DFT results

pseudomorphic tungsten monolayer on ruthenium (0001) | r2SCAN+rVV10 (remark: the added element's arrangement is assumed) | d-band center position of W in the first atomic layer, with E_F as zero: 0.20 eV